DFT results

* MoTa2 (space group P-3m1, #164), (11-20) facet, t_film = 9.1 Å: DFT (PBEsol) density of states within about 0.2 eV of the Fermi level 0.962 states/eV per atom
* MoTa8 (space group I4/mmm, #139), (110) facet, t_film = 13.9 Å: r²SCAN+rVV10+SOC density of states within about 0.2 eV of the Fermi level 1.213 states/eV per atom
* Pt5Ru3 (space group P4/mmm, #123), (110) facet, t_film = 7.7 Å: HSE06 hybrid DFT (remark: doubtful) density of states within about 0.2 eV of the Fermi level 0.898 states/eV per atom
* AgTi, film, in (101) orientation,, with a thickness of about 14 Å: DFT-LDA density of states within about 0.2 eV of the Fermi level 0.810 states/eV per atom
* Au6CuIn2 (space group P4_2/mnm, #136), (001) facet, t_film = 8.0 Å: HISS (remark: doubtful) density of states within about 0.2 eV of the Fermi level 0.320 states/eV per atom
* FMnS5 (space group P1, #1): DFT-LDA density of states within about 0.2 eV of the Fermi level 0.326 states/eV per atom, spin polarisation near the Fermi level 21.72 %, largest spin moment on one atom 3.994 μB
* AlHfRh (space group Pnma, #62), (001) facet, t_film = 11.2 Å: r2SCAN meta-GGA density of states within about 0.2 eV of the Fermi level 0.514 states/eV per atom
* Hf8Sn (space group I4/mmm, #139), (110) facet, t_film = 13.4 Å: SCAN+rVV10 density of states within about 0.2 eV of the Fermi level 1.432 states/eV per atom
* AgAl8 (space group I4/mmm): TM density of states within about 0.2 eV of the Fermi level 0.332 states/eV per atom
* Cu2GaTi3 (space group P4/mmm, #123), (110) facet, t_film = 5.9 Å: DFT-LDA density of states within about 0.2 eV of the Fermi level 1.297 states/eV per atom
* NSc3Si (space group P4/mbm, #127), (100) facet, t_film = 6.0 Å: r2SCAN meta-GGA density of states within about 0.2 eV of the Fermi level 1.010 states/eV per atom
* BiGeY (space group Cmcm, #63): vdW-DF3-opt2 density of states within about 0.2 eV of the Fermi level 0.388 states/eV per atom
* Ti3InS6 (space group R-3), (11-20) surface, 8.7 Å film: HSE06 hybrid DFT (remark: doubtful) density of states within about 0.2 eV of the Fermi level 0.205 states/eV per atom
* Sb2Sc3Te (space group C2/m, #12), (010) facet, t_film = 12.3 Å: HSE06 hybrid DFT density of states within about 0.2 eV of the Fermi level 0.533 states/eV per atom
* HfRuCoAl (space group F-43m), (110) surface, 6.5 Å film: r2SCAN meta-GGA density of states within about 0.2 eV of the Fermi level 0.715 states/eV per atom
* Hf2In3Zr, film, in (010) orientation,, t_film ≈ 13 Å, surface ∥ parent {110}_tet, Cd replacing the outermost In: r2SCAN meta-GGA density of states within about 0.2 eV of the Fermi level 0.803 states/eV per atom